Simulation summary

antiperovskite La3AlN, r2SCAN structure by r2SCAN + Boltzmann transport with a constant relaxation time (remark: this method missed its lab check on Hall coefficients for a constant mean free path; without dispersion, so weakly bound layers or chains may lie too far apart) => normal Hall coefficient at 295 K (low field, negative for n-type conduction) -2.40 ×10⁻¹⁰ m³/C
Y5S7 (C2/m), r2SCAN structure, axes b < c < a by r2SCAN + Boltzmann transport with a constant relaxation time (remark: this method missed its lab check on Hall coefficients for a constant mean free path; a component's sign depends on the scattering that is assumed; so anisotropic that a polycrystal's value can lie far from the mean) => ordinary ⟨RH⟩ (295 K, B → 0, orientation average) -11.5 ×10⁻¹⁰ m³/C
CaAgBi (P63/mmc), r2SCAN structure by LAK + Boltzmann transport with a constant relaxation time (remark: the same calculation in r2SCAN missed its lab check on Hall coefficients for a constant mean free path; without dispersion, so weakly bound layers or chains may lie too far apart; its Fermi surface is small, so slight doping could change this greatly; the mean Hall coefficient's sign depends on the scattering that is assumed; so anisotropic that a polycrystal's value can lie far from the mean) => normal Hall coefficient at 295 K (low field along a, negative for n-type conduction) 670 ×10⁻¹⁰ m³/C, ordinary weak-field Hall coefficient at 295 K with the field along the c axis (negative for electron-like carriers) 876 ×10⁻¹⁰ m³/C, ordinary ⟨RH⟩ (295 K, B → 0, orientation average) 738 ×10⁻¹⁰ m³/C
Ca2Pd2Ga (C2/c), r2SCAN structure, axes b < c < a by LAK + Boltzmann transport with a constant mean free path (remark: the same calculation in r2SCAN missed its lab check; the mean Hall coefficient's sign depends on the scattering that is assumed; so anisotropic that a polycrystal's value can lie far from the mean) => ordinary ⟨RH⟩ (295 K, B → 0, orientation average) 5.48 ×10⁻¹⁰ m³/C